[LDA] Ta3Nb2 (space group R-3m): average volume per atom = 17 A^3/atom
[PET-OMat-S (machine-learned potential)] FeCo3Pd2 (space group P2/m): average volume per atom = 13 A^3/atom
[r2SCAN] Nb2W2RuC5 (space group P3m1): average volume per atom = 11 A^3/atom
[PBEsol0] BaMgO2 (space group P3121): average volume per atom = 16 A^3/atom
[HISS] SrSe4 (space group C2/c): average volume per atom = 29 A^3/atom
[r2SCAN] CsRb2YI6 (space group R3): average volume per atom = 54 A^3/atom
[PET-MAD-S 1.6+D3(BJ) (machine-learned potential)] BeZnTe2 (space group Pmn21), -2.4% uniaxial strain along [001]: average volume per atom = 25 A^3/atom
[PBEsol] MnCo2Ga3 (space group P4/mmm): average volume per atom = 12 A^3/atom
[PBEsol] Mo2TiSi3 (space group Amm2), -1.5% uniaxial strain along [010]: average volume per atom = 14 A^3/atom
[PBEsol] K2CaMgAs2 (space group P-4m2): average volume per atom = 29 A^3/atom
[rVV10] NbMoS3Se (space group P3m1), -0.75% uniaxial strain along [11-20]: average volume per atom = 20 A^3/atom
[PBEsol] LiZnSbO4 (space group I-4): average volume per atom = 14 A^3/atom